First-principles data

RPBE//r²SCAN+rVV10 run on amorphous SiO2 with a surface concentration of 1.4 free –OH sites/nm², etch step (*O)SiF3 + HF(g) + HF(g) → *OH + HF(g) + SiF4(g) (HF breaking the last Si-O back bond, with a second HF as the proton's relay; once the site has reacted with 2 HF), Si center with bond distances of 1.56, 1.57 and 1.58 Å to F and 1.59 Å to O before reaction, 1.59 Å bond cleaved, 1.45 nm² simulation cell (remark: r2SCAN+rVV10 missed its lab check on barriers; a higher saddle may lie on the way; one patch of a glass that a learned potential made; one site of one small amorphous model; the surface is metastable, as it has a lower form) finished: activation barrier (from the adsorbed state) = 1.42 eV, transition-state energy (relative to the separated reactants) = 0.72 eV, reverse barrier (from the adsorbed products) = 0.95 eV, overall barrier (largest rise from any state to a later one, desorption included) = 1.42 eV